Task: estimate the r2SCAN result for Al$_2$Cu$_3$Zn (space group #74) (remark: doubtful: it includes the strain energy of another functional's geometry).
Answer: total-energy difference E − E_Immm -0.44 meV per atom